1. a-InGaZnO4 (cooling rate 3 K/ps), O atom (bonded to 2 In, 1 Ga and 1 Zn; 3.67 Å from the defect) at an O vacancy holding one H (charge -1; as H on metal; the missing O was bonded to 2 In and 1 Zn; nearest metals In at 1.8 Å, In at 1.8 Å, Zn at 2.0 Å, Ga at 3.0 Å and Ga at 3.4 Å): LAK on r²SCAN geometries (remark: such values missed their lab check; a learned potential made the glass; metals trap two of the electrons, and in HSE06 such forms are almost never as stable as charge +1) ¹⁷O quadrupole coupling constant (C_Q) 2.77 MHz